Calculations on amorphous SiO2/largely crystalline HfO2 with an oxide layer of U, at 3.6×10¹⁴ cations/cm² with r2SCAN with HSE06's opening (remark: a learned potential made the glass; this method failed its lab check) yield a calculated slab bandgap of 2.751 eV.

With r2SCAN with HSE06's opening, we obtain for amorphous SiO2/largely crystalline HfO2 with a mixed oxide layer of 75% Tl and 25% Lu (remark: a learned potential made the glass) a calculated slab bandgap of 3.907 eV.

Calculations on amorphous SiO2/largely crystalline HfO2 with a mixed oxide layer of 75% Sr and 25% Tc with r2SCAN with HSE06's opening (remark: a learned potential made the glass) yield a calculated slab bandgap of 1.986 eV.

Calculations on amorphous SiO2/largely crystalline HfO2 with a mixed oxide layer of 75% Ga and 25% Pr with r2SCAN with HSE06's opening (remark: a learned potential made the glass; 4f levels left out) yield a calculated slab bandgap of 4.915 eV.

Calculations on amorphous SiO2/largely crystalline HfO2 with a mixed oxide layer of 50% Mo and 50% P with r2SCAN with HSE06's opening (remark: a learned potential made the glass) yield a calculated slab bandgap of 3.094 eV.

With r2SCAN with HSE06's opening, we obtain for amorphous SiO2/largely crystalline HfO2 with an oxide layer of 50% La and 50% Y (remark: a learned potential made the glass) a calculated slab bandgap of 4.976 eV.

Calculations on the amorphous SiO2/largely crystalline HfO2 stack with an Al–Ho oxide layer (50% Al, 50% Ho) at a total cation areal density of 10.9×10¹⁴ cm⁻² with r2SCAN with HSE06's opening (remark: a learned potential made the glass; this method failed its lab check; 4f levels left out) yield a calculated slab bandgap of 4.895 eV.

Calculations on amorphous SiO2/largely crystalline HfO2 with an oxide layer of 50% Ba and 50% Bi with r2SCAN with HSE06's opening (remark: a learned potential made the glass) yield a calculated slab bandgap of 4.234 eV.

With r2SCAN with HSE06's opening, we obtain for amorphous SiO2/largely crystalline HfO2 with a mixed oxide layer of 75% Rb and 25% Y (remark: a learned potential made the glass) a calculated slab bandgap of 4.207 eV.

Calculations on amorphous SiO2/largely crystalline HfO2 with a mixed oxide layer of 75% Ga and 25% Ge with r2SCAN with HSE06's opening (remark: a learned potential made the glass) yield a calculated slab bandgap of 4.802 eV.

Calculations on amorphous SiO2/largely crystalline HfO2 with an oxide layer of 50% Cs and 50% Nb with r2SCAN with HSE06's opening (remark: a learned potential made the glass) yield a calculated slab bandgap of 4.120 eV.

With r2SCAN with HSE06's opening, we obtain for amorphous SiO2/largely crystalline HfO2 with a mixed oxide layer of 75% Ca and 25% Na (remark: a learned potential made the glass) a calculated slab bandgap of 4.722 eV.

Calculations on amorphous SiO2/largely crystalline HfO2 with a mixed oxide layer of 50% Al and 50% Ba with r2SCAN with HSE06's opening (remark: a learned potential made the glass) yield a calculated slab bandgap of 4.825 eV.

With r2SCAN with HSE06's opening, we obtain for amorphous SiO2/largely crystalline HfO2 with an oxide layer of 75% Mo and 25% Pa (remark: a learned potential made the glass) a calculated slab bandgap of 3.196 eV.

Calculations on amorphous SiO2/largely crystalline HfO2 with a mixed oxide layer of 50% Gd and 50% Sm with r2SCAN with HSE06's opening (remark: a learned potential made the glass; 4f levels left out) yield a calculated slab bandgap of 4.927 eV.

Calculations on amorphous SiO2/largely crystalline HfO2 with a mixed oxide layer of 75% Ho and 25% Gd with r2SCAN with HSE06's opening (remark: a learned potential made the glass; 4f levels left out) yield a calculated slab bandgap of 4.994 eV.